[PBEsol] CuAu-ordered Ga0.5Al0.5N: directionally averaged hole effective mass (harmonic mean) = 0.511 m_0, Hill shear modulus = 111.6 GPa, Young's modulus E in the Hill approximation = 281.1 GPa, C11 = 382.2 GPa, C12 = 51.29 GPa
[r²SCAN] GaYN2 [P-4m2]: directionally averaged hole effective mass (harmonic mean) = 1.420 m_0
[WC] NiTiGe half-Heusler: directionally averaged hole effective mass (harmonic mean) = 0.864 m_0
[optB88-vdW] SnCs2Br5Cl [I4mm] (remark: doubtful): directionally averaged hole effective mass (harmonic mean) = 1.145 m_0
[GLLB-SC] rhombohedral KNbO3 [R3m] (remark: doubtful): directionally averaged hole effective mass (harmonic mean) = 1.756 m_0
[PBEsol] Zn2CaAs2 [P-3m1], pressurized to 4 GPa: directionally averaged hole effective mass (harmonic mean) = 0.153 m_0
[GFN1-xTB (tight binding)] 3C-SiC, +2% [001] uniaxial strain (remark: doubtful): directionally averaged hole effective mass (harmonic mean) = 0.734 m_0 [expt.: unstrained SiC (3C, F-43m): hole mass = 0.45 m_e]
[GLLB-SC] InAlP2 [P3m1], -1.6% biaxial strain in the (0001) plane: directionally averaged hole effective mass (harmonic mean) = 0.357 m_0
[PBEsol] ordered CaSe0.75S0.25 [Pm-3m]: directionally averaged hole effective mass (harmonic mean) = 0.392 m_0, Hill shear modulus = 36.20 GPa, Young's modulus E in the Hill approximation = 88.79 GPa, largest normal-mode wavenumber at the simulation cell's Brillouin-zone center = 211.7 cm-1, energy of mixing ΔE_mix (reference states: CaS and CaSe, both in space group Fm-3m) = 11.88 meV/atom, Hill-averaged Poisson ratio = 0.226
[PBEsol+D3(BJ)] CdTe, +1.5% [001] uniaxial strain: directionally averaged hole effective mass (harmonic mean) = 0.137 m_0 [expt.: unstrained CdTe (F-43m): hole mass = 0.63 m_e]
[PBEsol] CuScS2 [P3m1], +0.8% [0001] uniaxial strain: directionally averaged hole effective mass (harmonic mean) = 0.403 m_0, strain energy per atom = 0.403 meV/atom, uniaxial stress (tension positive) = 1.051 GPa
[PBEsol] ordered Sc0.5Al0.5N [R3m] (remark: doubtful): directionally averaged hole effective mass (harmonic mean) = 2.241 m_0
[non-SCC DFTB+LJ (tight binding)] BN [P-6m2], -4.5% biaxial strain in the (0001) plane, other dimensions held (remark: doubtful): directionally averaged hole effective mass (harmonic mean) = 0.807 m_0
[r²SCAN] delafossite CuScO2 [R-3m] (remark: doubtful): directionally averaged hole effective mass (harmonic mean) = 0.996 m_0
[PBE] LiI [Fm-3m], -0.75% biaxial strain in the (001) plane: directionally averaged hole effective mass (harmonic mean) = 0.663 m_0
[PBE+D3(BJ)] ordered Mg0.25Zn0.75Te [I-42m]: directionally averaged hole effective mass (harmonic mean) = 0.242 m_0